{"formula": "wurtzite AlN", "sg": "P6₃mc", "case": "substitutional Sb impurity at the N site (SbN), charge +1, spin 1/2, about C3v symmetry, nucleus: Al with 4 N at 1.85 to 1.95 Å and 1 Al at 2.61 Å, 4.73 Å from the atom with the most spin, mean of 3 alike", "xc": "DD-PBE0 on HSE06 geometries", "remark": "the isotropic part lacks core polarization", "²⁷Al isotropic hyperfine coupling constant [MHz]": 8.15, "²⁷Al dipolar hyperfine coupling b (A_∥ = a_iso + 2b) [MHz]": 1.59}
{"formula": "sapphire (Al₂O₃)", "case": "Ca-Zn pair (CaAl–ZnAl), charge -1, spin 1/2, about C1 symmetry, nucleus: Al with 6 O at 1.82 to 1.97 Å, 1.97 Å from the atom with the most spin", "xc": "DFT-HSE06", "remark": "the isotropic part lacks core polarization", "²⁷Al isotropic hyperfine coupling constant [MHz]": -16.0, "²⁷Al dipolar hyperfine coupling b (A_∥ = a_iso + 2b) [MHz]": 0.55}